| compound | space group | case | theory | result |
|---|---|---|---|---|
| NbCo3 | I4/mmm | - | PBEsol+SOC | DOS within ~0.2 eV of EF 1.128 states/eV per atom; maximum local spin moment 0.862 Bohr magnetons; max. abs. orbital moment on a single atom 0.042 Bohr magnetons |
| tetragonal IrMn4Ta5 | P4/mmm | -1.2% [110] uniaxial strain | DFT-PBEsol | DOS within ~0.2 eV of EF 0.633 states/eV per atom; ΔE vs. the undeformed cell 1.414 meV/atom; applied uniaxial stress (σ > 0 for tension) -2.820 GPa |
| monoclinic MoWNbSe6 | Cm | - | DFT-HSE06 | DOS within ~0.2 eV of EF 0.324 states/eV per atom |
| cubic PbPd7 | Fm-3m | - | DFT-PBEsol | DOS within ~0.2 eV of EF 1.273 states/eV per atom |
| Mg3Cu3P4 | P-43m | - | DFT (LDA) | DOS within ~0.2 eV of EF 0.457 states/eV per atom |
| Sc4RuCo | I422 | at 2 GPa | DFT-HSE06 | DOS within ~0.2 eV of EF 0.656 states/eV per atom |
| rhombohedral AlTiO3 | R-3 | +0.5% (0001) biaxial strain | DFT-r2SCAN | DOS within ~0.2 eV of EF 0.393 states/eV per atom; spin polarization ratio near the Fermi energy 100 %; maximum local spin moment 0.858 Bohr magnetons; ΔE vs. the undeformed cell 0.600 meV/atom; mean biaxial stress (tension positive) 2.243 GPa |
| monoclinic Au3Cu3Pt2 | Pm | ordered Pm structure with 43% unlike-atom pairs | optB88-vdW | DOS within ~0.2 eV of EF 0.420 states/eV per atom; E_rel (reference: P2/m ordering, 67% unlike pairs) 56.94 meV/atom |
| hexagonal VTe2 | P63mc | - | DFT (LDA) | DOS within ~0.2 eV of EF 0.830 states/eV per atom; spin polarization ratio near the Fermi energy 41.45 %; maximum local spin moment 1.204 Bohr magnetons |
| hexagonal AuZr4AsO2 | P-6m2 | - | DFT (LDA) | DOS within ~0.2 eV of EF 0.416 states/eV per atom |
| hexagonal Zn3Nb4 | P6/mmm | - | DFT (LDA) | DOS within ~0.2 eV of EF 0.558 states/eV per atom; VRH shear modulus G 104.5 GPa; Young's modulus (Voigt–Reuss–Hill average) 264.8 GPa; C11 336.2 GPa; C12 100.3 GPa; C13 118.2 GPa |
| MnPd2Li | Fm-3m | on the lattice of MnPd2Ga | DFT-r2SCAN | DOS within ~0.2 eV of EF 0.224 states/eV per atom; mean carrier speed at the Fermi energy 9.202 10⁵ m/s; spin polarization ratio near the Fermi energy -5.09 %; maximum local spin moment 4.083 Bohr magnetons |